Simulation summary

r²SCAN+rVV10 gives Hf₂CuSi₂PSe (P4/nmm, #129) a ρ_calc of 8.57 g/cc, a decomposition energy (negative if stable) of 13 meV atom⁻¹, an energy of cohesion of 5.69 eV atom⁻¹ and a density of states at the Fermi level of 0.12 per eV per atom. r2SCAN meta-GGA gives Zr₄CN₃ (P6₃/mmc, #194) a ρ_calc of 7.07 g/cc, a decomposition energy (negative if stable) of 32 meV atom⁻¹, an energy of cohesion of 7.30 eV atom⁻¹ and a density of states at the Fermi level of 0.29 per eV per atom. r2SCAN meta-GGA gives Tl2Sc6Sb3Se6 (P-31m) a ρ_calc of 5.44 g/cc, an energy of cohesion of 4.40 eV atom⁻¹ and a density of states at the Fermi level of 0.11 per eV per atom. r²SCAN+rVV10 gives Zr₂S (Pnma, #62) a ρ_calc of 6.44 g/cc, a decomposition energy (negative if stable) of 33 meV atom⁻¹, an energy of cohesion of 6.27 eV atom⁻¹ and a density of states at the Fermi level of 0.58 per eV per atom. r²SCAN+rVV10 gives Zr₂NbTe₃ (P-62m, #189) a ρ_calc of 7.88 g/cc, a decomposition energy (negative if stable) of 126 meV atom⁻¹, an energy of cohesion of 5.15 eV atom⁻¹ and a density of states at the Fermi level of 0.72 per eV per atom. r2SCAN meta-GGA gives CrFeCo₃RhSi₂ (Pmm2, #25) a ρ_calc of 7.96 g/cc, a decomposition energy (negative if stable) of 41 meV atom⁻¹, an energy of cohesion of 5.04 eV atom⁻¹ and a density of states at the Fermi level of 0.31 per eV per atom. r2SCAN meta-GGA gives Sc₁₇RuMo₂SbO₃₆ (P1, #1) a ρ_calc of 4.54 g/cc, a decomposition energy (negative if stable) of 28 meV atom⁻¹ and an energy of cohesion of 6.67 eV atom⁻¹. r2SCAN meta-GGA predicts that Ta3Co2Pd2 (I4/mmm) has a ρ_calc of 13.71 g/cc, a decomposition energy (negative if stable) of 42 meV atom⁻¹, an energy of cohesion of 6.20 eV atom⁻¹ and a density of states at the Fermi level of 0.37 per eV per atom. revTPSS predicts that PtGe (P63/mmc) has a ρ_calc of 13.17 g/cc and a density of states at the Fermi level of 0.43 per eV per atom. r²SCAN+rVV10 predicts that CsC₆ (R-3m, #166) has a ρ_calc of 3.62 g/cc, a decomposition energy (negative if stable) of -7 meV atom⁻¹, an energy of cohesion of 6.81 eV atom⁻¹ and a density of states at the Fermi level of 0.22 per eV per atom. r²SCAN+rVV10 gives Ac₂CoSi (P6₃/mmc, #194) a ρ_calc of 7.50 g/cc and an energy of cohesion of 4.70 eV atom⁻¹. r2SCAN meta-GGA gives Fe₃Pd (P4/nmm, #129) a ρ_calc of 8.96 g/cc, a decomposition energy (negative if stable) of -9 meV atom⁻¹, an energy of cohesion of 4.59 eV atom⁻¹ and a density of states at the Fermi level of 0.57 per eV per atom. r²SCAN+rVV10 gives Gd3Al5O12 (Ia-3d) a ρ_calc of 6.02 g/cc, a decomposition energy (negative if stable) of 7 meV atom⁻¹ and an energy of cohesion of 6.87 eV atom⁻¹. As measured, it has a density of 5.95 g/cm³ (garnet). r²SCAN+U predicts that Sm2MnRhO6 (P21/c) has a ρ_calc of 7.83 g/cc and a decomposition energy (negative if stable) of 16 meV atom⁻¹. r2SCAN meta-GGA predicts that FePt₈ (I4/mmm, #139) has a ρ_calc of 19.86 g/cc, a decomposition energy (negative if stable) of -17 meV atom⁻¹, an energy of cohesion of 5.74 eV atom⁻¹ and a density of states at the Fermi level of 0.84 per eV per atom. r2SCAN meta-GGA predicts that Hf₂AgTe (P4/nmm, #129) has a ρ_calc of 10.80 g/cc, a decomposition energy (negative if stable) of -2 meV atom⁻¹, an energy of cohesion of 4.97 eV atom⁻¹ and a density of states at the Fermi level of 0.22 per eV per atom.